First-principles data

the reaction CoH(PF3)4* → Co(PF3)4* + H* on Co/Si-terminated CoSi(100) precovered with 3.8 I per nm², 1.56 nm² cell by rev-vdW-DF2 (remark: this method missed its lab check on clean surfaces' barriers; the search may have missed a lower arrangement of the layer; any barrier to entering the layer is left out) → transition-state level on the energy profile, with the gas-phase reactant as zero 0.09 eV
bond-breaking step HCHO* → CH2* + oxygen adatom on ruthenium (0001) with a preadsorbed CO density of 9.8 nm⁻², slab area 1.02 × 10⁻¹⁴ cm² per cell by r2SCAN+rVV10//rev-vdW-DF2 (remark: the same calculation in rev-vdW-DF2 missed its lab check on clean surfaces' barriers; any barrier to entering the layer is left out) → transition-state level on the energy profile, with the gas-phase reactant as zero -0.28 eV
reaction Rh(acac)(cod)* → Rh(CH3C(O)CHC(CH2)O)(cod)* + H* on Rh(111) precovered with 7.6 O per nm², 1.57 nm² cell, acac: acetylacetonate, cod: 1,5-cyclooctadiene by r2SCAN+rVV10//rev-vdW-DF2 (remark: the same calculation in rev-vdW-DF2 missed its lab check on clean surfaces' barriers; the layer has a lower arrangement that the search missed; the layer rearranges into a higher form than its reference, and a lower one may exist; the search may have missed a lower arrangement of the layer; any barrier to entering the layer is left out; the slab's lower magnetic state isn't used) → transition-state level on the energy profile, with the gas-phase reactant as zero -1.74 eV
the reaction CH3OH* → CH2OH* + H* on Mo(110) precovered with 1.1 PhMe per nm², 1.75 nm² cell by r2SCAN+rVV10//rev-vdW-DF2 (remark: the same calculation in rev-vdW-DF2 missed its lab check on clean surfaces' barriers; any barrier to entering the layer is left out) → transition-state level on the energy profile, with the gas-phase reactant as zero -0.15 eV
reaction Al(C2H5)2(Cp)* → Al(C2H5)(Cp)* + C2H5* on Al/Ru-terminated RuAl(110) by optB88-vdW//rev-vdW-DF2 (remark: the same calculation in rev-vdW-DF2 missed its lab check) → transition-state level on the energy profile, with the gas-phase reactant as zero -2.93 eV
the reaction CH3CH2OH* → CH3CH2O* + H* on Ir(111) precovered with 1.9 (Cp) per nm², 1.61 nm² cell by rev-vdW-DF2 (remark: this method missed its lab check on clean surfaces' barriers; the layer has a lower arrangement that the search missed; any barrier to entering the layer is left out) → transition-state level on the energy profile, with the gas-phase reactant as zero -0.03 eV
the reaction Al(CH3)2Cl* → Al(CH3)Cl* + CH3* on Al/Co-terminated CoAl(110) precovered with 3.3 PF3 per nm², 0.91 nm² cell by RPBE//rev-vdW-DF2 → transition-state level on the energy profile, with the gas-phase reactant as zero 0.64 eV, change in apparent activation energy relative to the clean surface, both measured from the gas phase 0.85 eV
the reaction AlCl3* → AlCl2* + Cl* on Al-terminated Al3Ti(110) precovered with 8.6 CH3 per nm², 1.4 nm² cell by RPBE//rev-vdW-DF2 (remark: the layer has a lower arrangement that the search missed; the barrier may be far too high, as the path may not begin at the reactant's lowest pose; the surface itself rearranges; counts from the reactant's rearranged layer; the top may be too high, as its layer is in a higher form than the reactant's; the layer is metastable; only an estimate, as no saddle converged) → transition-state level on the energy profile, with the gas-phase reactant as zero 3.50 eV
Ni(CH2CHCH2)2* → Ni(CH2CHCH2)* + CH2CHCH2* on CH3-precovered (5.2 nm⁻²) Ni/Si-terminated NiSi(111), slab area 1.16 × 10⁻¹⁴ cm² per cell by RPBE//rev-vdW-DF2 (remark: the saddle has no imaginary mode on a rigid slab; the surface itself rearranges; the layer rearranges into a higher form than its reference, and a lower one may exist; getting through the layer probably has a higher barrier; the saddle is mainly another motion than the bond's breaking) → transition-state level on the energy profile, with the gas-phase reactant as zero 2.43 eV
Ni(N,N'-diisopropylacetamidinate)2* → Ni(CH3CH(CH2)NC(CH3)NCH(CH3)CH3)(N,N'-diisopropylacetamidinate)* + H* on Al/Ni-terminated NiAl(110) precovered with 3.0 C2H5 per nm², 1.64 nm² cell, iPr-amd: N,N'-diisopropylacetamidinate by optB88-vdW//rev-vdW-DF2 (remark: the same calculation in rev-vdW-DF2 missed its lab check on clean surfaces' barriers; the surface itself rearranges; any barrier to entering the layer is left out) → transition-state level on the energy profile, with the gas-phase reactant as zero -0.30 eV